First-principles data

Crystal; Symmetry; Case; Theory; Isotropic HFCC for ¹³C [MHz]; b(¹³C) (where A∥ = a + 2b) [MHz]; Voronoi atomic spin population ρ [electrons]
diamond (carbon); -; Sn_{C}-V_{C}, charge -1, spin 1/2, about C2h symmetry, nucleus: C with 4 C at 1.51 to 1.55 Å, 1.51 Å from the atom with the most spin, mean of 4 alike; DD-PBE0 on HSE06 geometries; -6.88; 0.51; -0.001
4H-carborundum; P63mc, hexagonal; Si_{C}-Ti_{Si}, 4H polytype, charge +1, spin 1/2, on the quasi-cubic site of C and the quasi-cubic site of Si, about C3v symmetry, nucleus: C with 3 Si at 1.86 to 1.90 Å and 1 Ti at 1.97 Å, 3.02 Å from the atom with the most spin, mean of 3 alike; PBEsol on HSE06 geometries; 5.99; 4.38; 0.043